compound; symmetry; case; method; remark; substitutional energy [eV]
La9ScSn2; P4/mmm; indium-on-tin substitution, 1 of 4 replaced; r2SCAN meta-GGA; -; 0.58
Ag5In3; Cmmm; platinum-on-silver substitution (site 1 of 3), 1 of 20 replaced; GAM; doubtful; -0.41
SrY3Zn4; P4/mmm; Zr substituting for Sr, 1 in 4; HSE06 hybrid DFT; -; -0.05
Hf2MoPd; P4/mmm; tungsten-on-molybdenum substitution, 1 of 8 replaced; GGA-PBEsol; -; 0.38
chalcopyrite CuGaTe2; I-42d; Sn substituting for Te, 1 in 16; GGA-PBEsol; -; 1.27
SnW2MoS8; P-6m2; arsenic-on-sulfur substitution (site 2 of 4), 1 of 24 replaced; r2SCAN+rVV10; doubtful: it includes the strain energy of another functional's geometry; 1.98
dichromium boride; I4/mcm; sulfur-on-boron substitution, 1 of 8 replaced; PET-MAD-S 1.6 (machine-learned potential); -; 0.98
Ag2HgBr2I2; C2; copper-on-silver substitution (site 1 of 2), 1 of 10 replaced; HSE06 hybrid DFT; -; 0.08